Calculated properties

compound & system & method & remark & core-level Al 2p3/2 binding energy (from the vacuum level of the adsorbate-free surface, calibrated to one measured line) [eV] \\
\hline
clean α-Al2O3(0001) & Al atom (bonded to 3 Cl, and to 3 O of the surface) of intact adsorbed AlCl3, at a coverage of 0.73/nm² & r2SCAN ΔSCF on r2SCAN+rVV10 geometries & its lab check passed, but had no case like this; its calibration, in a metal, may not carry over & 80.69 \\